DFT results

| Crystal | System | Theory | Remark | Energy relative to the polar Pca21 phase [meV per formula unit] |
|---|---|---|---|---|
| monoclinic (P21/c) ZrO2 with Ga on 3.12% and Sc on 3.12% of cation sites and compensating vacancies on 1.56% of O sites | fully relaxed Zr30GaScO63 supercell, one special quasi-random structure | LDA | not checked against measurements | -35.6 |
| tetragonal (P42/nmc) Hf0.5Zr0.5O2 with Fe on 18.8% of the cation sites and compensating vacancies on 4.69% of the O sites | stress-free, one quasi-random Hf13Zr13Fe6O61 cell | LDA | the same calculation in r2SCAN+rVV10 missed its lab check; the tetragonal cell is distorted, and is tetragonal only on average | -27.0 |
| monoclinic (P21/c) ZrO2 with Si on 6.25% of the cation sites and uncompensated vacancies on 1.56% of the O sites | stress-free, one quasi-random Zr30Si2O63 cell | LDA | not checked against measurements | -33.4 |
| monoclinic (P21/c) Hf0.5Zr0.5O2 with Ga on 12.5% of the cation sites and Ta on 12.5% of the cation sites | stress-free, one quasi-random Hf12Zr12Ga4Ta4O64 cell | PBEsol | not checked against measurements | -55.6 |
| HfO2:V,N (antipolar Pbca, V = 6.25% of cations, N = 3.12% of anions) | fully relaxed Hf30V2O62N2 supercell, one special quasi-random structure | HSE06 on r2SCAN+rVV10 geometries | not checked against measurements | -0.2 |
| antipolar orthorhombic (Pbca) HfO2 with Y on 12.5% of the cation sites and F on 6.25% of the anion sites | stress-free, one quasi-random Hf28Y4O60F4 cell | PBEsol | not checked against measurements | -12.9 |
| tetragonal (P42/nmc) Hf0.5Zr0.5O2 with La on 3.12% of the cation sites, Y on 3.12% of the cation sites and compensating vacancies on 1.56% of the O sites | stress-free, one quasi-random Hf15Zr15LaYO63 cell | r2SCAN+rVV10 | this method missed its lab check; the tetragonal cell is distorted, and is tetragonal only on average | 20.6 |
| P42/nmc tetragonal HfO2 containing 37.5% cerium on the metal sites | fully relaxed Hf20Ce12O64 supercell, one special quasi-random structure | r2SCAN+rVV10 | this method missed its lab check; the polar phase is strongly distorted; the tetragonal cell is distorted, and is tetragonal only on average | -13.2 |